Computed values

Hf3PtS8 [P2/m], sheet, 2-layer stack by optB88-vdW -> mean electron mass 0.56 m_e